ZnMn3O4 in P-43m by r2SCAN+U -> ΔH_f -1.9 eV atom⁻¹
CsH in P63/mmc by r2SCAN+rVV10 -> ΔH_f -0.3 eV atom⁻¹ [measured: CsH (cubic, Fm-3m): formation enthalpy = -50 kJ/mol, or -0.259 eV/atom]
Co5Be4Si in P4/m by r2SCAN meta-GGA -> ΔH_f -0.3 eV atom⁻¹
MnSnAs2 in Pna21 by DFT (PBEsol) -> ΔH_f 0.1 eV atom⁻¹